| crystal | space group | system | theory | remark | mean Fermi velocity vF [×10⁵ m/s] |
|---|---|---|---|---|---|
| LaZn2 | Imma | r2SCAN structure, axes a < c < b | r2SCAN with spin–orbit coupling | - | 3.88 |
| Chevrel-phase YMo6S8 | R-3 | r2SCAN structure | PBEsol | - | 2.09 |
| NiBi3 | Pnma | r2SCAN structure, axes b < a < c | HSE06 | without dispersion, so weakly bound layers or chains may lie too far apart | 5.51 |
| LuZnSn2 | P4/nmm | r2SCAN structure | r2SCAN | - | 8.95 |
| CaRu2Ge2 | I4/mmm | r2SCAN structure | r2SCAN | - | 4.31 |
| LuTe3 (lutetium tritelluride) | Cmcm | r2SCAN structure, axes a < c < b | r2SCAN with spin–orbit coupling | without dispersion, so weakly bound layers or chains may lie too far apart | 14.8 |
| PbTa3S6 | P63/mcm | r2SCAN structure | r2SCAN | - | 4.12 |
| pyrite-type copper ditelluride | - | r2SCAN structure | PBEsol | - | 4.50 |
| La5Ru3Al2 | I213 | r2SCAN structure | r2SCAN with spin–orbit coupling | - | 2.53 |
| perovskite LaPdO3 | - | r2SCAN structure, axes c < a < b | LAK | - | 4.54 |
| BaNi2Si2 | Cmcm | r2SCAN structure, axes b < a < c | LAK | - | 4.95 |
| LiAg2Al | Fm-3m | r2SCAN structure | LAK | - | 13.1 |
| AuCu3-type YTl3 | Pm-3m | r2SCAN structure | HSE06 | - | 11.0 |
| Pd3Pb2Se2 | R-3m | r2SCAN structure | LAK | - | 3.77 |
| Y2Ni2Ga | Immm | r2SCAN structure, axes a < b < c | r2SCAN with spin–orbit coupling | - | 4.58 |
| Chevrel-phase lanthanum molybdenum sulfide | - | r2SCAN structure | r2SCAN with spin–orbit coupling | - | 1.61 |
| NbReSi | P-62m | r2SCAN structure | PBEsol | - | 2.84 |
| BaCuP | P63/mmc | r2SCAN structure | r2SCAN | - | 4.23 |
| LiZnGe | P-6m2 | r2SCAN structure | LAK | - | 8.62 |
| HfCoAs | Pnma | r2SCAN structure, axes b < a < c | HSE06 | its Fermi surface is small, so slight doping could change this greatly | 3.56 |
| Ta2NiSe5 (tantalum nickel selenide) | Cmcm | r2SCAN structure, axes a < b < c | r2SCAN | without dispersion, so weakly bound layers or chains may lie too far apart | 2.85 |
| Lu3SnC | Pm-3m | r2SCAN structure | LAK | - | 5.18 |
| LaMg4Cu | P-62m | r2SCAN structure | LAK | - | 4.32 |
| ZrCoP | Pnma | r2SCAN structure, axes b < a < c | PBEsol | - | 2.40 |
| SrCa2In2Ge | Cmcm | r2SCAN structure, axes a < b < c | PBEsol | - | 4.67 |
| Ta5As4 | I4/m | r2SCAN structure | LAK | - | 4.40 |
| pyrite-type SiP2 | Pa-3 | r2SCAN structure | r2SCAN | - | 6.41 |
| Pt3Ga7 | Im-3m | r2SCAN structure | r2SCAN | - | 8.91 |
| CaNi2Si | P63/mmc | r2SCAN structure | PBEsol | - | 6.10 |
| ScPdGe | P-62m | r2SCAN structure | PBEsol | - | 3.94 |
| YPtAl | Pnma | r2SCAN structure, axes b < a < c | r2SCAN | - | 4.93 |
| HfCd | P4/nmm | r2SCAN structure | HSE06 | - | 7.82 |